First-principles data

compound	case	functional	HSE06 depth of the valence band maximum below the vacuum level [eV]	E_vac − E_CBM (HSE06, most stable face) [eV]
stannite-type Ag2ZnSnS4	(001)-oriented surface	HSE06, as a correction to r2SCAN+rVV10	5.54	4.09